r2SCAN ΔSCF on r2SCAN+rVV10 geometries run on a-SiO2 with OH coverage of 4.1 nm⁻², N atom (in C12H33HfN4; bonded to 2 C and Hf; one of 3 alike) of reacted Hf(NEtMe)4 (turned into C12H33HfN4 (with H from the slab, on O)), areal coverage of 0.69 per square nanometer (remark: its lab check passed, but had no case like this; one small patch, and a learned potential made the glass; the surface is metastable, as it has a lower form; other products may be lower) finished: binding energy Eb of the nitrogen 1s level with respect to the vacuum level of the surface without adsorbates (calibrated to one measured line) = 402.11 eV
r2SCAN run on amorphous In-Ga-Zn oxide (In:Ga:Zn = 5:1:6), O atom (bonded to 1 In and 3 Zn; 2.56 Å from the defect) at interstitial H (charge -1; as H on metal; nearest metals In at 1.9 Å, Zn at 1.9 Å, Zn at 3.0 Å, In at 3.1 Å and In at 3.3 Å) (remark: such values missed their lab check; a learned potential made the glass; usually not the lowest form at this charge) finished: ¹⁷O C_Q = -1.53 MHz, EFG asymmetry parameter η = 0.28